DFT results

[r2SCAN] NpFe (Fd-3m, #227): average net Bader charge per Np atom = 0.24 e, average net Bader charge per Fe atom = -0.24 e
[r2SCAN+rVV10] Na3CeSb3Se8 (R-3m, #166): average net Bader charge per Na atom = 0.85 e, average net Bader charge per Ce atom = 1.82 e, average net Bader charge per Sb atom = 1.09 e, average net Bader charge per Se atom = -0.96 e
[r2SCAN] SrRhCu2 (R3m, #160): average net Bader charge per Sr atom = 1.37 e, average net Bader charge per Rh atom = -0.90 e, average net Bader charge per Cu atom = -0.24 e
[r2SCAN] Sc5Mg2RuRh2 (P4/mbm, #127): average net Bader charge per Sc atom = 1.37 e, average net Bader charge per Mg atom = 0.64 e, average net Bader charge per Ru atom = -2.75 e, average net Bader charge per Rh atom = -2.70 e
[r2SCAN+rVV10] C18H18OSi (P21): average net Bader charge per H atom = 0.01 e, average net Bader charge per Si atom = 2.88 e, average net Bader charge per C atom = -0.10 e, average net Bader charge per O atom = -1.17 e
[r2SCAN+rVV10] C15H17N3O2 (P-1): average net Bader charge per C atom = 0.31 e, average net Bader charge per H atom = 0.05 e, average net Bader charge per O atom = -1.25 e, average net Bader charge per N atom = -1.02 e
[r2SCAN] HfCo2Au (P4/mmm, #123): average net Bader charge per Hf atom = 1.67 e, average net Bader charge per Co atom = -0.26 e, average net Bader charge per Au atom = -1.14 e
[r2SCAN] Mg14CrAl (P-6m2, #187): average net Bader charge per Mg atom = 0.62 e, average net Bader charge per Cr atom = -3.86 e, average net Bader charge per Al atom = -3.24 e
[r2SCAN+rVV10] BaLaBr5 (C2/c, #15): average net Bader charge per Ba atom = 1.60 e, average net Bader charge per La atom = 2.02 e, average net Bader charge per Br atom = -0.73 e
[r2SCAN] Ag4AuZn2 (Pbam, #55): average net Bader charge per Ag atom = -0.03 e, average net Bader charge per Au atom = -0.57 e, average net Bader charge per Zn atom = 0.35 e
[r2SCAN] LuTiO3Cl (C2/m, #12): average net Bader charge per Lu atom = 2.21 e, average net Bader charge per Ti atom = 2.34 e, average net Bader charge per O atom = -1.26 e, average net Bader charge per Cl atom = -0.77 e
[r2SCAN] Mo2CrSi (Ama2, #40): average net Bader charge per Mo atom = 0.10 e, average net Bader charge per Cr atom = 0.49 e, average net Bader charge per Si atom = -0.69 e
[r2SCAN] Zr2CoRhAs2 (Pm, #6): average net Bader charge per Zr atom = 1.64 e, average net Bader charge per Co atom = -0.64 e, average net Bader charge per Rh atom = -0.99 e, average net Bader charge per As atom = -0.82 e
[r2SCAN+rVV10] CsNaThTe3 (P2_1/m, #11): average net Bader charge per Cs atom = 0.79 e, average net Bader charge per Na atom = 0.80 e, average net Bader charge per Th atom = 2.05 e, average net Bader charge per Te atom = -1.21 e
[r2SCAN] BaRh2B2 (I4/mmm): average net Bader charge per Ba atom = 1.30 e, average net Bader charge per Rh atom = -0.43 e, average net Bader charge per B atom = -0.22 e
[r2SCAN] Na2EuP4O12 (P4/nbm): average net Bader charge per Na atom = 0.90 e, average net Bader charge per Eu atom = 1.70 e, average net Bader charge per P atom = 3.86 e, average net Bader charge per O atom = -1.58 e
[r2SCAN+U] SrLa2Co3O9 (P1): average net Bader charge per Sr atom = 1.63 e, average net Bader charge per La atom = 2.17 e, average net Bader charge per Co atom = 1.67 e, average net Bader charge per O atom = -1.22 e
[r2SCAN] NbNi5Zn2 (I4/mmm, #139): average net Bader charge per Nb atom = 1.28 e, average net Bader charge per Ni atom = -0.34 e, average net Bader charge per Zn atom = 0.20 e
[r2SCAN] YPdIn6 (P4/mmm): average net Bader charge per Y atom = 1.59 e, average net Bader charge per Pd atom = -0.87 e, average net Bader charge per In atom = -0.12 e
[r2SCAN] La2Cd2AsPO2 (P4mm, #99): average net Bader charge per La atom = 2.04 e, average net Bader charge per Cd atom = 0.46 e, average net Bader charge per As atom = -1.10 e, average net Bader charge per P atom = -1.18 e, average net Bader charge per O atom = -1.35 e
[r2SCAN] LaScZn (P4/nmm, #129): average net Bader charge per La atom = 1.01 e, average net Bader charge per Sc atom = 1.27 e, average net Bader charge per Zn atom = -2.28 e
[r2SCAN+rVV10] Fr2AgAuCl6 (I4/mmm, #139): average net Bader charge per Fr atom = 0.89 e, average net Bader charge per Ag atom = 0.68 e, average net Bader charge per Au atom = 0.78 e, average net Bader charge per Cl atom = -0.54 e
[r2SCAN] SrCaF5 (P4/mmm, #123): average net Bader charge per Sr atom = 1.74 e, average net Bader charge per Ca atom = 1.70 e, average net Bader charge per F atom = -0.69 e
[r2SCAN] Ba6Sn2P (P2_1/c, #14): average net Bader charge per Ba atom = 1.13 e, average net Bader charge per Sn atom = -2.25 e, average net Bader charge per P atom = -1.89 e
[r2SCAN+rVV10] Y2SbTe (R3m, #160): average net Bader charge per Y atom = 1.67 e, average net Bader charge per Sb atom = -1.90 e, average net Bader charge per Te atom = -1.44 e
[r2SCAN+rVV10] Sb8S3 (R-3m, #166): average net Bader charge per Sb atom = 0.32 e, average net Bader charge per S atom = -0.86 e
[r2SCAN] RhIrCu (P6_3mc, #186): average net Bader charge per Rh atom = -0.04 e, average net Bader charge per Ir atom = -0.18 e, average net Bader charge per Cu atom = 0.22 e
[r2SCAN+U] SrCa5Mn4Ga2O16 (Pm, #6): average net Bader charge per Sr atom = 1.61 e, average net Bader charge per Ca atom = 1.59 e, average net Bader charge per Mn atom = 1.90 e, average net Bader charge per Ga atom = 1.88 e, average net Bader charge per O atom = -1.31 e
[r2SCAN+rVV10] Pd2Te3 (R-3m, #166): average net Bader charge per Pd atom = -0.14 e, average net Bader charge per Te atom = 0.10 e
[r2SCAN+U] NiPdUO6 (P4_2nm, #102): average net Bader charge per Ni atom = 1.41 e, average net Bader charge per Pd atom = 1.55 e, average net Bader charge per U atom = 3.04 e, average net Bader charge per O atom = -1.00 e
[r2SCAN] TlBa4Bi3O12 (C2/m): average net Bader charge per Tl atom = 1.61 e, average net Bader charge per Ba atom = 1.60 e, average net Bader charge per Bi atom = 2.35 e, average net Bader charge per O atom = -1.26 e
[r2SCAN] Ca2NiN2 (I4/mmm): average net Bader charge per Ca atom = 1.47 e, average net Bader charge per Ni atom = 0.30 e, average net Bader charge per N atom = -1.62 e